[r2SCAN+rVV10] Q³ α-cristobalite SiO2(101) surface (4.9 SiOH nm⁻²), band of the Hf-Cl stretch of Cl bonded to Hf (mixed with the motion of the slab's own bonds; 3 modes per cell) at the reacting site after the step Al-O-H* + HfCl4 → Al-O-HfCl3* + HCl (earlier: AlMe3 monomer binds at O-H and loses Me as CH4, then H2O replaces the grafted group's Me with OH, releasing CH4 (twice)), 1.6 nm² per periodic cell (remark: the product may have lower forms): mean length of the stretching bonds = 2.343 Å, Cartesian force constant between the bond's two atoms (along the bond) = 13.3 eV/Å²
[r2SCAN+rVV10] InGaZnO4 (amorphous, surface OH: 6.9 nm⁻²), band of the O-H stretch of weakly hydrogen-bonded OH bonded to Ga and In (one mode per cell) at the reacting site after the step O-SiH2(NEt2)* + H2O → O-SiH2(OH)* + HNEt2 (earlier: SiH2(NEt2)2 binds at O-H and loses NEt2 as HNEt2), 1.2 nm² per periodic cell (remark: one small patch, and a learned potential made the glass; the product may have lower forms): mean length of the stretching bonds = 0.967 Å, Cartesian force constant between the bond's two atoms (along the bond) = 47.0 eV/Å², hydrogen-bond length from H to H = 1.97 Å
[PBEsol] otherwise H-covered Si(111), band of the Ge-Cl stretch of Cl bonded to Ge (one mode per cell) at the reacting site before the step Cl* + H* → HCl(g) (at two neighbouring top atoms (Ge-Cl and Ge-H)), 1.2 nm² cell: mean length of the stretching bonds = 2.201 Å
[PBEsol] NH2/NH-terminated β-Si3N4(0001) (6.0 NH2 nm⁻², 6.0 NH nm⁻²), band of the symmetric N-H stretch of weakly hydrogen-bonded NH2 bonded to Si (6 modes per cell) at the reacting site before the step N-H* + HfBr4 → N-HfBr3* + HBr, 1.5 nm² per periodic cell: mean length of the stretching bonds = 1.023 Å
[PBEsol] hydroxylated α-Al2O3(0001), with 15.3 bridging OH per nm², band of the O-H stretch of hydrogen-bonded OH bonded to two Al (the lower in wavenumber of 2 such; one mode per cell) at the reacting site after the step O-H* + O-HfCl3* → (O)2HfCl2* + HCl (earlier: HfCl4 binds at O-H and loses Cl as HCl), 1.4 nm² cell (remark: the product may have lower forms): mean length of the stretching bonds = 0.986 Å
[rev-vdW-DF2] aminated monoclinic-phase HfO2(001) surface with 3.8 nm⁻² bridging NH2 plus 3.8 nm⁻² bridging OH, band of the antisymmetric N-H stretch of NH2 bonded to two Hf (one mode per cell) at the reacting site before the step N-H* + SiMe3(NMe2) → N-SiMe3* + HNMe2, 1.1 nm² per periodic cell: mean length of the stretching bonds = 1.023 Å
[rev-vdW-DF2] Ru(0001) with 0.25 ML of O in hcp hollows, (2×2), band of the Ru-F stretch of F bonded to Ru and W (mixed with the skeletal bend at W bonded to five F and O; 2 modes per cell) at the reacting site after the step WF6 → WF5* + F*, 1.0 nm² per periodic cell (remark: the product may have lower forms): mean length of the stretching bonds = 2.233 Å
[r2SCAN+rVV10] bare Pt(111), band of the symmetric Ru-O stretch of O bonded to Pt and Ru (one mode per cell) at the reacting site after the step RuO4 → RuO3* + O*, 1.1 nm² cell (remark: the product may have lower forms): mean length of the stretching bonds = 1.783 Å, Cartesian force constant between the bond's two atoms (along the bond) = 24.4 eV/Å²
[PBEsol] bare Ir(111), band of the C-H stretch of CH2 bonded to C and Ir (mixed with the antisymmetric C-H stretch of CH3 bonded to C; the higher in wavenumber of 2 such; one mode per cell) at the reacting site after the step ZnEt* → Zn* + Et* (earlier: ZnEt2 dissociates at its bond to Et), 1.0 nm² cell (remark: the product may have lower forms): mean length of the stretching bonds = 1.106 Å
[rev-vdW-DF2] Mo(110) (clean), band of the C-H stretch of CH3 bonded to Ga and Mo (the higher in wavenumber of 2 such; one mode per cell) at the reacting site after the step GaMe3 → GaMe2* + Me*, 1.1 nm² per periodic cell (remark: the product may have lower forms): mean length of the stretching bonds = 1.102 Å